bare Mo(110), surface Mo atom (bonded to 10 Mo, and to 2 O of the adsorbate; 0.2 Å above the adsorbate-free surface's top heavy atom) beside intact adsorbed 2,2,6,6-tetramethyl-3,5-heptanedione (enol), coverage 0.65 per nm² by PBEsol ΔSCF on r2SCAN+rVV10 geometries (remark: its lab check passed, but had no case like this) → binding energy of the Mo 3d5/2 photoemission line (zero at the Fermi level, calibrated using one measured line) 228.06 eV, ΔE<sub>B</sub>(Mo 3d5/2) relative to the substrate line 0.16 eV